At the a study of an altermagnet's splitting in HSE06 (with r2SCAN's k-mesh correction) level, iron oxyfluoride in Pmn2<sub>1</sub> shows an average altermagnetic splitting ⟨ΔE⟩ from HSE06 of 0.079 eV.

At the r2SCAN level, NaPd<sub>2</sub>Tl intermetallic in P6<sub>3</sub>/mmc shows a ρ of 9.22 g/cm³, a ΔE vs. competing phases of 28 meV atom⁻¹ and a DOS at the Fermi level of 0.31 per eV per atom.